Computed values

When SnBrF (#63) is calculated with optB86b-vdW, the density is 4.78 g/cm³ and the energy above competing phases is 31 meV/atom.